First-principles data

* tetragonal Ta5Mo3 in P4/mmm: HSE06 density of states within about 0.4 eV of the Fermi level 0.793 states/eV per atom
* Au in Fm-3m, Ag substituting for Au, 6.25% Ag: r2SCAN density of states within about 0.4 eV of the Fermi level 0.266 states/eV per atom
* Sr2VNbO6 in C2/m: r2SCAN density of states within about 0.4 eV of the Fermi level 0.193 states/eV per atom, spin polarisation near the Fermi level 96.81 %, largest spin moment on one atom 1.503 μB
* monoclinic W5Mo7 in P2/m: r2SCAN density of states within about 0.4 eV of the Fermi level 0.528 states/eV per atom
* trigonal RhCo in P3m1, Ni at the Co position (NiCo) (site 6 of 7), 4.76% Ni substitution: PBEsol density of states within about 0.4 eV of the Fermi level 1.253 states/eV per atom, spin polarisation near the Fermi level -12.75 %, net spin moment of the cell 39.75 μB, largest spin moment on one atom 1.896 μB
* hexagonal Sc2ZrAl6 in P6/mmm, neutral antisite Al on the Zr sublattice (AlZr), 54-atom host supercell: PBEsol density of states within about 0.4 eV of the Fermi level 0.368 states/eV per atom
* tetragonal Ir3Si in I4/mcm, Zn at the Si position (ZnSi), 1/8 substitution: r2SCAN-L density of states within about 0.4 eV of the Fermi level 0.677 states/eV per atom
* ZrPt2Ag in I4/mmm, Ir substituting for Pt, 1 in 16: PBEsol density of states within about 0.4 eV of the Fermi level 0.364 states/eV per atom